{"compound": "lone Sb ad-atom directly on InP(110), with no layer in between", "system": "unreacted with the surface", "method": "rev-vdW-DF2", "remark": "the same calculation in r2SCAN+rVV10 missed its lab check", "binding energy against the free atom (positive if bound) [eV]": 2.18}